First-principles data

O_i near the a-HfO$_2$/a-In$_3$GaZn$_2$O$_8$ interface (a-HfO$_2$ side, 5.9 Å from interface 1, nearest neighbors 2 Hf and 1 O (q = +2), 3 Hf (q = -2)) was studied in TASK (remark: one site in one model; one charge is only metastable; the glass itself may hold the carrier; includes a wider rearrangement of the stack; the defect moves or rebonds away from this site; not converged with the cell's size; the same calculation in HSE06 missed its lab check), where its defect level (+2/0) above E$_V$ of a-In$_3$GaZn$_2$O$_8$ equals -0.71 eV and its defect level (-1/-2) above E$_V$ of a-In$_3$GaZn$_2$O$_8$ equals -0.06 eV.